Task: estimate the r²SCAN+rVV10 result for rhombohedral GST-124 (GeSb₂Te₄) in R3m.
Answer: calculated bandgap energy 0.18 eV